* Na2HgGeS4 in Fmm2: HSE06 calculated Eg 2.28 eV